Q: What does HSE06//r2SCAN+rVV10 give for the removal of one surface atom as SiF(g) on Si(100) 2×1 with both atoms of every dimer bearing one Cl, and F in place of 6.8 Cl per nm² (1.18 nm² cell) (remark: not checked against measurements; an upper bound)?
A: The removal energy (at the easiest site found, with any ligands taken from the surface) is 5.99 eV.